| Crystal | Case | Method | Remark | Result |
|---|---|---|---|---|
| fluorinated monoclinic ZrO2(-111), with 18.0 F per nm² | etch step HF(g) → F (on 1 Zr) + H (on 1 O), with the surface's Zr-F and Zr-F formed, and O-Zr and Zr-F parted (HF splitting its H-F bond, starting over Zr and O), 1.33 nm² cell | rev-vdW-DF2//r²SCAN+rVV10 | not checked against measurements; a higher saddle may lie on the way; the saddle covers only a later part of the step; the saddle covers only part of the step; the surface is metastable, as it has a lower form | energy barrier for the reverse reaction 0.19 eV |
| α-cristobalite SiO$_{2}$(101) surface with 4.9 single silanol groups/nm² | reaction Sn-O-H* + SiMe3(NMe2) → Sn-O-SiMe3* + HNMe2 (next cycle's ligand exchange; following O-H* + SnCl4 → O-SnCl3* + HCl and then O-SnCl3* + H2O → O-SnCl2(OH)* + HCl and then O-SnCl2(OH)* + H2O → O-SnCl(OH)2* + HCl and then O-SnCl(OH)2* + H2O → O-Sn(OH)3* + HCl; the grafted Sn is bonded to one O and one OH of the surface), A$_{cell}$ = 1.63 nm² | r²SCAN+rVV10 | this method missed its lab check on barriers; a barrierless path may exist; a higher saddle may lie on the way; the reference surface relaxed to a lower form; the saddle covers only a later part of the step; the saddle covers only part of the step; the starting fragment isn't quite the equation's | transition-state energy relative to the adsorbed products 0.72 eV |
| β-Si3N4(0001) with 6.0 NH2 and 6.0 NH per nm² | reaction Ta-N-H* + Si2Cl6 → Ta-N-Si(SiCl3)Cl2* + HCl (next cycle's ligand exchange; following N-H* + TaCl5 → N-TaCl4* + HCl and then N-TaCl4* + NH3 → N-TaCl3(NH2)* + HCl and then N-TaCl3(NH2)* + NH3 → N-TaCl2(NH2)2* + HCl and then N-TaCl2(NH2)2* + NH3 → N-TaCl(NH2)3* + HCl and then N-TaCl(NH2)3* + NH3 → N-Ta(NH2)4* + HCl; the grafted Ta is bonded to one NH of the surface; SiCl3 = trichlorosilyl), 1.50 nm² cell | r²SCAN+rVV10 | this method missed its lab check on barriers; a higher saddle may lie on the way; other bonds change too | transition-state energy relative to the adsorbed products 1.05 eV; effective barrier with desorption included (largest climb from any state to a later one along the reaction path) 1.15 eV |
| silicon dangling bond back-bonded to three oxygen atoms near the interface of SiO$_{2}$ with Si$_{0.5}$Ge$_{0.5}$(001) coherently strained to Si | 3.6 Å into the amorphous SiO2 from interface 2, total charge 0, reaction: Si-H + NH3 → Si-NH2 + H2 | r2SCAN | one path at one site in one model; the products have a lower arrangement; not checked against measurements | barrier height for the reverse reaction 1.67 eV |
| unsaturated Ga bond with As_2O back-bonds near the interface of Al$_{2}$O$_{3}$ on cation-terminated In$_{0.5}$Ga$_{0.5}$As(001) | 0.5 Å into the In0.5Ga0.5As from interface 2, the lower cation-terminated (001) face of In0.5Ga0.5As against Al2O3, total charge 0, reaction: among the atoms of Ga-H + H′2, a step that breaks In-H and H-H and forms Ga-H, In-O and H-H | RPBE | one path at one site in one model; a more direct path may be much lower; not checked against measurements | barrier height for the reverse reaction 0.63 eV |
| a Ga dangling bond (backed by three N) near the interface of HfO2 on GaN(0001) | 0.7 Å into the GaN from interface 1, the Ga face, (0001), of GaN against HfO2, total charge 0, reaction: Ga• + H2O → Ga-OH + H | LC-ωPBE | one path at one site in one model; the end was held apart, and is no minimum; the released atom ends up bonded, not free; a doubtful saddle; no saddle lies above both ends; the climb out of an intermediate well exceeds this barrier; more than one step, with one saddle converged; not checked against measurements | barrier height for the reverse reaction 0.00 eV |
| otherwise H-covered Ge(110) | reaction AsH2* + H* → AsH* + H2(g) (elimination from an adsorbed fragment; the group's H leaves with the other site's H) at two bonded surface atoms (Ge-AsH2 and Ge-H), 1.36 nm² cell | rev-vdW-DF2//r²SCAN+rVV10 | not checked against measurements; the path's product lies well above the lowest | barrier for the back reaction of the adsorbed products -0.05 eV |
| otherwise clean Si(001)-(2×1) with one subsurface Ge atom directly below the reaction site | reaction SiH2Cl* → SiH2* + Cl* (decomposition of an adsorbed fragment; the group's Cl moves to a surface Si atom that is three or more bonds from its site, and its Si atom bonds to a surface Si atom that is two bonds from its site) at the two atoms of one dimer (Si-SiH2Cl and Si-Cl), in-plane supercell area 2.36 nm² | rev-vdW-DF2//r²SCAN+rVV10 | r2SCAN+rVV10 missed its lab check on barriers; a state with two lone dangling bonds may have a lower, spin-polarized form; the reference surface relaxed to a lower form | activation energy for the back reaction 0.82 eV |
| H-covered GaN(0001) with a 2×2 N-adatom reconstruction | reaction SiH2Cl2(g) + H* → SiH2Cl* + HCl(g) (exchange with a surface group; the molecule's Cl atom bonds to the surface group's H atom, and the rest of the molecule stays on the surface) at a surface N adatom, in-plane supercell area 1.05 nm² | RPBE//r²SCAN+rVV10 | not checked against measurements; a higher saddle may lie on the way; the saddle covers only a later part of the step; the saddle covers only part of the step; the saddle may be that of another motion | barrier for the back reaction of the adsorbed products 0.01 eV |
| hydroxylated rutile SnO$_{2}$(110) (4.7 terminal OH nm⁻², 4.7 bridging OH nm⁻²) | reaction O-H* + Sn(iPr)(NMe2)3 → O-Sn(iPr)(NMe2)2* + HNMe2 (first ligand exchange), in-plane supercell area 1.29 nm² | HSE06-D3(BJ)//r²SCAN+rVV10 | r2SCAN+rVV10 missed its lab check on barriers; a barrierless path may exist; a lower path may exist; other bonds change too; sensitive to the slab's thickness | barrier for the back reaction of the adsorbed products 0.57 eV; overall reaction barrier, maximum energy rise from any state to a subsequent state, including product desorption 0.50 eV |
| germanium dangling bond with three silicon neighbors near the interface between SiO$_{2}$ and relaxed Si$_{0.75}$Ge$_{0.25}$(001) | 0.5 Å into the Si0.75Ge0.25 from interface 2, total charge 0, reaction: Ge-H → bare Ge + H in a nearby bond | r2SCAN | one path at one site in one model; the climb out of an intermediate well exceeds this barrier; more than one step, with one saddle converged; the products have a lower arrangement; the same calculation in HSE06 missed its lab check | barrier height for the reverse reaction 0.29 eV |